DFT results

Calculations on the (101) surface of Al4AuSc5 (space group P4/mmm, no. 123) (9.9 Å thick layer) with r2SCAN meta-GGA yield an average distance from each atom to its closest neighbor of 2.853 angstrom, a film thickness measured between the outermost atomic centers of 9.058 angstrom and a shortest nearest-neighbor distance of 2.772 angstrom.
With DFT (PBEsol), we obtain for the (001) surface of InCo2Y (space group Pmma, no. 51) (7.1 Å thick layer) an average distance from each atom to its closest neighbor of 2.508 angstrom, a film thickness measured between the outermost atomic centers of 4.858 angstrom and a shortest nearest-neighbor distance of 2.381 angstrom.